r²SCAN+rVV10 on r²SCAN geometries gives the recoil ejection of N from the surface of AlN(10-10) with every top-layer Al capped by one OH group and every top-layer N capped by one H (N sitting 3.08 Å below the top atom, 4-fold coordinated to substrate Al, kicked straight out along the normal, lateral cell area 0.93 nm², 0 K) (remark: not checked against measurements) an unrelaxed removal energy of neutral N (all atoms fixed) of 11.85 eV. HSE06 on r²SCAN geometries gives the recoil ejection of F from the surface of hydrogen-terminated Si0.5Ge0.5 (100)-(2×1) with singly capped dimer atoms, modified by adding 2.4 × 10¹⁴ cm⁻² of HF (1.22 nm² slab at 0 K, outermost F launched along the outward normal, 1 bond to substrate Si) (remark: not checked against measurements) an unrelaxed removal energy of neutral F (all atoms fixed) of 6.58 eV. HSE06 on r²SCAN geometries predicts that the recoil ejection of H from the surface of initially bare Ge(100), with buckled dimers (p(2×2)), then modified (added HCl: 3.1 per nm²) (kick along the outward normal to the H atom, which has 1 H-Ge bond to the surface and lies 0.52 Å below the highest atom, 1.28 nm² cell at 0 K) (remark: the same calculation in r2SCAN missed its lab check on differences between elements' cohesive energies) has an unrelaxed removal energy of neutral H (all atoms fixed) of 3.14 eV. PBEsol on r²SCAN geometries gives the recoil ejection of H from the surface of amorphous HfO2 with 6.7 OH per nm² (kick along the outward normal to the H atom, which has 1 H-O bond to the surface and is outermost, 1.19 nm² cell at 0 K) (remark: not checked against measurements; a learned potential made the glass) an unrelaxed removal energy of neutral H (all atoms fixed) of 5.42 eV. RPBE on r²SCAN geometries gives the recoil ejection of N from the surface of initially clean Cu(110) surface with N at a coverage of 2.8 × 10¹⁴ cm⁻² (N sitting 0.02 Å below the top atom, 4-fold coordinated to substrate Cu, kicked straight out along the normal, lateral cell area 0.72 nm², 0 K) (remark: the same calculation in r2SCAN missed its lab check on differences between elements' cohesive energies) an unrelaxed removal energy of neutral N (all atoms fixed) of 4.20 eV. RPBE on r²SCAN geometries gives the recoil ejection of TiH from the surface of initially clean TiN(100) with 8.4 H atoms added per nm² (collective outward surface-normal kick of TiH, 4 Ti-N and 1 Ti-H substrate bonds, Ti 2.78 Å below the highest atom, 0.71 nm² cell, 0 K) (remark: not checked against measurements) a ΔE for removal of neutral TiH to infinity (all atoms frozen) of 7.16 eV. r²SCAN+rVV10 on r²SCAN geometries gives the recoil ejection of Al from the surface of initially clean Al(111) surface with O at a coverage of 4.8 × 10¹⁴ cm⁻² (Al kicked along the outward surface normal, bonded to the surface by 8 Al-Al and 2 Al-O bonds, 0.70 Å beneath the topmost atom, 0.83 nm² supercell, T = 0 K) (remark: the same calculation in r2SCAN missed its lab check on differences between elements' cohesive energies) an unrelaxed removal energy of neutral Al (all atoms fixed) of 6.40 eV. HSE06 on r²SCAN geometries gives the recoil ejection of Si(OH) from the surface of a-Si2N2O bearing 1.7 NH2, 3.4 OH and 3.4 NH per nm² (collective outward surface-normal kick of Si(OH), 1 Si-O and 2 Si-N substrate bonds, Si 2.26 Å below the highest atom, 1.18 nm² cell, 0 K) (remark: not checked against measurements; a learned potential made the glass) a ΔE for removal of neutral Si(OH) to infinity (all atoms frozen) of 13.80 eV.